Computed values

crystal & symmetry & system & method & remark & result & expt. \\
\hline
ordered Hf$_{0.8}$Ti$_{0.2}$S$_{0.8}$Se$_{1.2}$ & P3m1 & - & HSE06 & doubtful: it includes the strain energy of another functional's geometry & energy of formation -1.55 eV/atom & - \\
Fe$_{2}$NbMg & Fm-3m & - & HISS & - & net moment 1.25 μB/atom & - \\
WVO$_{4}$ & Pmn2$_{1}$ & - & PBEsol & - & longitudinal speed of sound in a polycrystal 4.873 km/s; transverse speed of sound in a polycrystal 2.719 km/s; elastic Debye temperature 403.3 K & - \\
GaZnF$_{5}$ & Immm & +1.5% axial strain in the [100] direction & HSE06 & - & computed smallest direct gap 6.704 eV; uniaxial stress, positive in tension 2.814 GPa & - \\
V$_{2}$TaZrGeSi & Pm & - & PET-OMat-S (machine-learned potential) & - & energy of formation -0.61 eV/atom & - \\
wurtz-stannite GaCd$_{2}$AgS$_{4}$ & - & - & DD-RSH-CAM & - & computed smallest direct gap 2.633 eV & optical gap 2.15 eV (orthorhombic, 300 K) \\
BiZnSrH & P3m1 & - & PET-OMat-S (machine-learned potential) & - & energy of formation -0.49 eV/atom & - \\
TaCu2Al & P4/mmm & - & RPA@r2SCAN & - & energy of formation -0.09 eV/atom & - \\
AgAu$_{5}$Sb & P4/mmm & -4.5% (100) biaxial strain, out-of-plane dimension fixed & PBEsol & - & density of states within about 0.2 eV of the Fermi level 0.398 states/eV per atom; energy relative to the unstrained cell 73.59 meV/atom; mean in-plane stress, positive in tension -15.29 GPa & - \\
NiCo$_{4}$WNb$_{2}$ & Pmmm & - & PET-OMat-S (machine-learned potential) & - & volume 13.0 Å³/atom & - \\
Ti2NbWC3 & Cm & +1.2% (001) biaxial strain & PET-MAD-S 1.6 (machine-learned potential) & - & energy relative to the unstrained cell 4.323 meV/atom; mean in-plane stress, positive in tension 4.971 GPa & - \\
CdHgZn3Se5 & Imm2 & +1% biaxial strain in the (001) plane & PBEsol+D3 & - & mean electron mass 0.06 m_e & - \\